[hybrid DFT (HSE06)] rhombohedral ZnTaTiC(11-20) slab (R3m, no. 160), d_slab = 6.1 Å: electronic DOS in a window of about ±0.2 eV centered on the Fermi energy = 0.548 states/eV per atom
[hybrid DFT (HSE06)] tetragonal Ni4La2P3(100) slab (I-4m2, no. 119), d_slab = 7.9 Å: electronic DOS in a window of about ±0.2 eV centered on the Fermi energy = 0.427 states/eV per atom
[HISS] TaRuCo2 (I4/mmm): electronic DOS in a window of about ±0.2 eV centered on the Fermi energy = 0.430 states/eV per atom, average v_F = 5.408 10⁵ m/s
[DFT (r2SCAN)] monoclinic CuHf2Ge (P2_1/m, no. 11): electronic DOS in a window of about ±0.2 eV centered on the Fermi energy = 0.700 states/eV per atom
[HISS] rhombohedral Ir3Hf2Y2(10-11) slab (R-3m, no. 166), d_slab = 11.7 Å: electronic DOS in a window of about ±0.2 eV centered on the Fermi energy = 0.416 states/eV per atom
[AM05] hexagonal CuNiSr2P2(11-20) slab (P-6m2, no. 187), d_slab = 9.9 Å: electronic DOS in a window of about ±0.2 eV centered on the Fermi energy = 0.524 states/eV per atom
[DFT (r2SCAN)] LaRh4Sn6 (I-42m), (001) surface, 4.8 Å film: electronic DOS in a window of about ±0.2 eV centered on the Fermi energy = 0.435 states/eV per atom
[DFT (LDA)] cubic Cd3Zr(111) slab (Pm-3m, no. 221), d_slab = 15.0 Å: electronic DOS in a window of about ±0.2 eV centered on the Fermi energy = 0.808 states/eV per atom